Computed values

Compound, Space group, Case, measured, Functional, Calculated electronic band gap [eV]
NbSn2S6, P-31m, -, -, mBEEF, 0.00
cubic BaF2(110) slab, Fm-3m, 10.9 Å thin film, "bulk BaF2 (cubic fluorite, Fm-3m): band gap 11.0 eV", HISS+SOC, 8.11